amorphous InGaZnO4 of low density (5.53 g/cm³), Ga atom (bonded to 5 O; to 4 O without the defect; 2.46 Å from the defect) at interstitial H (charge -1; as a hydroxyl; nearest metals Zn at 2.4 Å, Ga at 2.4 Å, Ga at 2.5 Å, Ga at 2.6 Å and In at 2.7 Å) | r²SCAN (remark: such values missed their lab check; a learned potential made the glass; metals trap two of the electrons, and in HSE06 such forms are almost never as stable as charge +1; includes a lasting rearrangement of the glass) | ⁷¹Ga QCC (C_Q): 15.0 MHz | EFG asymmetry parameter η: 0.62